* PbCaZr2O6 (space group P4/mmm, tetragonal): DFT-LDA (remark: doubtful) effective mass of electrons 0.69 m0
* ordered PbHf0.5Ti0.5Se3 (space group Pmm2, orthorhombic): DFT (PBE) (remark: doubtful: the gap is so narrow that the bands may be inverted) effective mass of electrons 0.79 m0
* Mg3H4O5 (space group P-3m1, trigonal), +2% uniaxial strain along [1-100], other dimensions held: rev-vdW-DF2 effective mass of electrons 0.43 m0
* ordered Mg0.5Zn0.5Br2 (space group Cmmm, orthorhombic): PBEsol+D3(BJ) effective mass of electrons 0.25 m0
* Hf3TiO8 (space group I-42m), -2.4% uniaxial strain along [110]: DFT (PBE) (remark: doubtful) effective mass of electrons 2.74 m0
* MgZn2O3 (space group P3m1, trigonal), at 4 GPa: rev-vdW-DF2 effective mass of electrons 0.21 m0
* α-cesium lead chloride: optB88-vdW effective mass of electrons 0.27 m0
* ordered AlAs0.5Sb0.5 (space group P-4m2, tetragonal), -1% uniaxial strain along [100]: rVV10 effective mass of electrons 0.13 m0